ZnScGaSe3Te (P1) by r2SCAN => ΔEf -0.98 eV atom⁻¹